DFT results

According to GFN1-xTB (tight binding), wurtzite GaP ((0001) biaxial strain, ε = -0.75%) has an energy relative to the unstrained cell of 1.283 meV/atom and a mean in-plane stress, positive in tension of -1.230 GPa. According to PET-OMat-S (machine-learned potential), WTiO4 (space group Cmmm, no. 65) (-2.4% uniaxial strain parallel to [001]) (remark: doubtful: it relaxed to a cell whose proportions differ from the given one's by over 8%) has an energy relative to the unstrained cell of 4.033 meV/atom and a uniaxial stress, positive in tension of -4.857 GPa. At the Stillinger-Weber (force field) level, an ultrathin sheet of MoSe2 (strained +1.5% along both in-plane axes) shows an energy relative to the unstrained cell of 5.813 meV/atom and a mean in-plane stress, positive in tension of 1.899 N/m. According to rigid-ion Morse (force field), MnO (space group R-3m, no. 166) (-1% uniaxial strain parallel to [11-20]) (remark: doubtful) has an energy relative to the unstrained cell of 0.666 meV/atom and a uniaxial stress, positive in tension of -1.959 GPa. At the CHGNet 0.3.0 (machine-learned potential) level, TaWTi2N4 (space group P3m1, no. 156) (uniaxial [0001] strain of +2.4%, laterally clamped) shows an energy relative to the unstrained cell of 8.339 meV/atom and a uniaxial stress, positive in tension of 10.74 GPa. According to PET-MAD-S 1.6 (machine-learned potential), Ge3Si3N8 (space group C2, no. 5) (+1% uniaxial strain parallel to [100]) has an energy relative to the unstrained cell of 1.158 meV/atom and a uniaxial stress, positive in tension of 3.594 GPa. According to MACE-MPA-0+D3(BJ) (machine-learned potential), NaNbO3 (space group R3m, no. 160) (-0.8% uniaxial strain parallel to [0001]) has an energy relative to the unstrained cell of 0.376 meV/atom and a uniaxial stress, positive in tension of -1.195 GPa. According to DFT-PBEsol, wurtzite BN ((10-10) biaxial strain, ε = +1%) has an energy relative to the unstrained cell of 3.549 meV/atom and a mean in-plane stress, positive in tension of 9.977 GPa. At the PET-OMAD-S (machine-learned potential) level, Lu2GaScO6 (space group P-6m2) (+1.5% shear strain between [11-20] and [1-100]) shows an energy relative to the unstrained cell of 0.321 meV/atom and a shear stress of 0.532 GPa. At the PET-MAD-S 1.6 (machine-learned potential) level, TaNbO5 (space group P21/m, no. 11) ((001) biaxial strain, ε = -1.5%) shows an energy relative to the unstrained cell of 5.202 meV/atom and a mean in-plane stress, positive in tension of -3.959 GPa. At the PET-OMat-S (machine-learned potential) level, PtNiGe (space group Pm) (+1.6% biaxial strain in the (010) plane) shows an energy relative to the unstrained cell of 1.906 meV/atom and a mean in-plane stress, positive in tension of 1.062 GPa. According to PET-OMat-S+D3(BJ) (machine-learned potential), tetragonal GeO2 (+2% uniaxial strain parallel to [001]) has an energy relative to the unstrained cell of 4.553 meV/atom and a uniaxial stress, positive in tension of 7.457 GPa. At the Stillinger-Weber (force field) level, Hg2Cd2SeSTe2 (space group Pmm2, no. 25) ((001) biaxial strain, ε = +1%) shows an energy relative to the unstrained cell of 1.138 meV/atom and a mean in-plane stress, positive in tension of 0.609 GPa. According to DFT-PBEsol, α-quartz SiO2 ((0001) biaxial strain, ε = +3.6%) has an energy relative to the unstrained cell of 6.047 meV/atom and a mean in-plane stress, positive in tension of 2.360 GPa. At the DFT-PBEsol level, TaNbV2O10 (space group Pm, no. 6) ((100) biaxial strain, ε∥ = +2.4%, ε⊥ = 0) shows an energy relative to the unstrained cell of 18.24 meV/atom and a mean in-plane stress, positive in tension of 8.751 GPa. At the PET-OMat-S+D3(BJ) (machine-learned potential) level, BiBr3 (space group P6322, no. 182) ((0001) biaxial strain, ε = -3%) shows an energy relative to the unstrained cell of 6.971 meV/atom and a mean in-plane stress, positive in tension of -1.167 GPa. At the PET-OMat-S+D3(BJ) (machine-learned potential) level, Ge2SnSiO8 (space group Pm, no. 6) ((001) biaxial strain, ε = +1%) shows an energy relative to the unstrained cell of 2.258 meV/atom and a mean in-plane stress, positive in tension of 3.595 GPa. According to DFT-PBEsol, Ru4GeSi3 (space group R3, no. 146) ((0001) biaxial strain, ε = +2%) has an energy relative to the unstrained cell of 14.21 meV/atom and a mean in-plane stress, positive in tension of 8.339 GPa. At the PET-MAD-S 1.6 (machine-learned potential) level, SnSe2O6 (space group Pa-3, no. 205) (uniaxial [001] strain of +1.5%, laterally clamped) shows an energy relative to the unstrained cell of 0.570 meV/atom and a uniaxial stress, positive in tension of 0.766 GPa. At the DFT-PBEsol level, KF (space group Fm-3m, no. 225) (+1% uniaxial strain parallel to [001]) shows an energy relative to the unstrained cell of 0.216 meV/atom and a uniaxial stress, positive in tension of 0.622 GPa. At the Stillinger-Weber (force field) level, an ultrathin sheet of WTe2 (strained +0.75% along both in-plane axes) shows an energy relative to the unstrained cell of 1.321 meV/atom and a mean in-plane stress, positive in tension of 0.754 N/m. At the rev-vdW-DF2 level, GeBiSb3Te7 (space group P3m1, no. 156) ((0001) biaxial strain, ε = -1.5%) shows an energy relative to the unstrained cell of 3.217 meV/atom and a mean in-plane stress, positive in tension of -1.082 GPa. According to GFN1-xTB (tight binding), Sn7Si5 (space group P3m1, no. 156) (+2.4% uniaxial strain parallel to [11-20]) has an energy relative to the unstrained cell of 1.849 meV/atom and a uniaxial stress, positive in tension of 0.989 GPa. At the PET-MAD-S 1.6 (machine-learned potential) level, Si5GeN8 (space group Pm, no. 6) (uniaxial [100] strain of +3%, laterally clamped) shows an energy relative to the unstrained cell of 10.77 meV/atom and a uniaxial stress, positive in tension of 10.74 GPa.